SiC (silicon carbide) [P6_3mc], W_Si at a 90° Si-core Shockley partial on the (0001) basal plane, 4H polytype, Burgers vector 1/3⟨1-100⟩, line along ⟨11-20⟩, glide plane (0001), core structure: glide set, with the double-period reconstruction, one defect per 12.3 Å of line
functional: DFT-r2SCAN
remark: this method missed its lab check in Si
Eb to the dislocation (Eb > 0 attractive), EF − E_VBM = 0.48 eV: 0.86 eV
Eb to the dislocation (Eb > 0 attractive), EF − E_VBM = 2.4 eV: 1.27 eV

Si [Fd-3m], As on Si's site at the perfect screw dislocation, Burgers vector 1/2⟨110⟩, line along ⟨110⟩, core structure: glide set, reconstructed with a double period, one defect per 15.4 Å of line
functional: HSE06 on r²SCAN geometries
remark: the same calculation in r2SCAN missed its lab check
Eb to the dislocation (Eb > 0 attractive), EF − E_VBM = 0.22 eV: 0.08 eV
Eb to the dislocation (Eb > 0 attractive), EF − E_VBM = 0.95 eV: 0.28 eV